Calculated properties

## reaction RuI(CO)3(g) → RuI(CO)2(g) + CO(g)
r2SCAN-D4//ωB97X-D3(BJ) results
remark: not checked against measurements
bond cleavage energy at 0 K: 1.43 eV

## CH3NHCHCH2/Rh(111)
detailed balance with unit sticking on rev-vdW-DF2 results
remark: this method missed its lab check on binding energies
log10 of the rate constant for desorption in s⁻¹ at 200 °C: -2.2
log10 of the rate constant for desorption in s⁻¹ at 300 °C: 1.4
log10 of the rate constant for desorption in s⁻¹ at 400 °C: 3.9